Calculated properties

HfSiO4 [I41/amd], interstitial Fe
functional: DFT (r2SCAN)
remark: a lower state may be missing
local moment on the Fe atom (charge +1, in its PAW sphere): 2.88 μB
local moment on the Fe atom (charge 0, in its PAW sphere): 2.05 μB
local moment on the Fe atom (charge -1, in its PAW sphere): 1.22 μB